Task: estimate the RPBE result for O at the asymmetric 35.4° grain boundary (1 -4 1)/(-11 -4 5) (Σ27) in bcc Mo (lowest-energy decoration found, 3.17 solute atoms per nm²) (remark: not checked against measurements; the solute changed the boundary's structure).
Answer: mean segregation energy per solute atom from the most favorable site in bulk Mo, negative if bound -2.77 eV